Calculated properties

We ran r2SCAN+rVV10 on ordered Zr0.5Ti0.5Te2 (P2/m) and found that its shortest Ti–Te distance is 2.79 Å and its shortest Zr–Te distance is 2.88 Å.

When SrNi4O8 (R-3m) is calculated with r2SCAN+U, the shortest Ni–O distance is 1.87 Å and the shortest Sr–O distance is 2.52 Å.

We ran r²SCAN on Ti2ZnC (P63/mmc) and found that its shortest Ti–C distance is 2.10 Å and its shortest Ti–Zn distance is 2.86 Å.

We ran r²SCAN on half-Heusler TiNiSb and found that its shortest Ni–Sb distance is 2.56 Å and its shortest Ti–Ni distance is 2.56 Å.

We ran r2SCAN+rVV10 on Ca3Cu2O4I2 (I4/mmm) and found that its shortest Cu–O distance is 1.94 Å, its shortest Ca–O distance is 2.45 Å and its shortest Ca–I distance is 3.22 Å.

We ran r²SCAN on FeTa3S6 (P6_322) and found that its shortest Fe–S distance is 2.45 Å and its shortest Ta–S distance is 2.47 Å.

When C15 PuNi2 is calculated with r²SCAN, the distance between nearest nickel atoms is 2.51 Å and the shortest Pu–Ni distance is 2.94 Å.

We ran r²SCAN on CaAuP (P6_3/mmc) and found that its shortest Au–P distance is 2.46 Å and its shortest Ca–Au distance is 3.16 Å.

We ran r²SCAN on CaTi5O11 (Pnma) and found that its shortest Ti–O distance is 1.79 Å and its shortest Ca–O distance is 2.36 Å.

We ran r²SCAN on LaCo5P3 (Cmcm) and found that its shortest Co–P distance is 2.15 Å and its shortest La–P distance is 3.08 Å.

When Ta (Im-3m) is calculated with r²SCAN, the distance between nearest tantalum atoms is 2.86 Å.

We ran r²SCAN on Zr2Ti2N3 (C2/m) and found that its shortest Ti–N distance is 2.06 Å and its shortest Zr–N distance is 2.25 Å.